{"compound": "ordered Rb0.75K0.25InSbH", "space_group": "R3m", "method": "DFT (PBEsol)", "remark": "doubtful", "direction-averaged hole mass mh (harmonic mean) [m_0]": 0.129}
{"compound": "LaNiBi", "space_group": "F-43m", "system": "(110) surface plane, 9.4 Å slab", "method": "HSEsol", "ionisation energy [eV]": 3.50}
{"compound": "Fischer's salt (K3CoN6O12)", "system": "neutral H interstitial (H_i), 44-atom host supercell, chemical potentials taken from the elemental phases", "method": "HSE06 hybrid DFT", "remark": "doubtful: it includes the strain energy of another functional's geometry", "ΔEf [eV]": 0.61}
{"compound": "SrCa2Ga", "space_group": "P4/mmm", "system": "(110) surface plane, 5.3 Å slab", "method": "DFT (PBEsol)", "work function Φ [eV]": 2.83}
{"compound": "Co2Ge3O8", "space_group": "C2/m", "system": "(100) surface, 14.3 Å film", "method": "HSE06 hybrid DFT", "surface formation energy [J m-2]": 0.58}
{"compound": "Au2Cu", "space_group": "I4/mmm", "method": "DFT (PBEsol)", "average volume per atom [A^3/atom]": 15.2}
{"compound": "KMnSbI6", "space_group": "P312", "method": "DFT (PBEsol)", "single-crystal elastic constant C44 [GPa]": 4.75, "maximum local spin moment [μB]": 4.456, "νH": 0.320, "polycrystalline P-wave velocity [km s⁻¹]": 1.995, "speed of sound (shear waves, polycrystal) [km s⁻¹]": 1.026, "Debye temperature ΘD from the average sound velocity [K]": 98.74}
{"compound": "Mg4Ta3TiN8", "space_group": "R-3m", "system": "neutral Mg-site vacancy (V_Mg) (site 2 of 2), 32-atom host supercell, chemical potentials taken from the elemental phases", "method": "MS1", "remark": "doubtful: it includes the strain energy of another functional's geometry", "ΔEf [eV]": 2.04}
{"compound": "MgPb3Sn2Te6", "space_group": "P-1", "method": "r2SCAN meta-GGA", "length of lattice vector a [angstrom]": 4.518, "b [angstrom]": 9.060, "unit-cell edge length c [angstrom]": 10.10}
{"compound": "SrGa2B2O7", "space_group": "R32", "system": "Al-for-B substitution (Al_B), 1-in-8 replacement", "method": "DD-r2SCANH", "calculated largest spacing between adjacent energy levels near the Fermi level [eV]": 7.870, "calculated ε(lowest unoccupied) − ε(highest occupied) [eV]": 7.870}
{"compound": "Ge3C2", "space_group": "Imm2", "system": "(110) surface plane, 8.1 Å slab", "method": "r2SCAN meta-GGA", "EA [eV]": 4.60}
{"compound": "Ni7RhAl8", "space_group": "I4/mmm", "system": "closely spaced impurity pair", "method": "HSE06 hybrid DFT", "DOS near EF (about ±0.4 eV) [states/eV per atom]": 0.294}
{"compound": "Y2Zn6Ge3", "space_group": "P31m", "system": "neutral Ge-site vacancy (V_Ge), 33-site supercell", "method": "EV93", "DOS near EF (about ±0.4 eV) [states/eV per atom]": 0.267}
{"compound": "MgLaCuGa2", "space_group": "I-4m2", "system": "(100) surface plane, 8.5 Å slab", "method": "DFT (PBEsol)", "surface formation energy [J m-2]": 1.16}
{"compound": "FeCo3Ga2", "space_group": "P4/mmm", "system": "(110) surface plane, 4.0 Å slab", "method": "HSE12s", "remark": "doubtful: the cells may be in different spin or electronic states, so their differences needn't come from the stated change", "net magnetic moment μ [Bohr magnetons per atom]": 1.52}
{"compound": "NbNi5", "space_group": "F-43m", "method": "DFT (PBEsol)", "bulk modulus [GPa]": 238}